First-principles data

Compound & Space group & Functional & Result \\
\hline
monoclinic Fe$_{2}$NiCu & Cm & PBEsol & magnetic moment 1.4 μB per atom \\
triclinic AsNbO$_{4}$ & P$\bar{1}$ & r²SCAN & hole mass (harmonic mean over directions) 1.985 m_e \\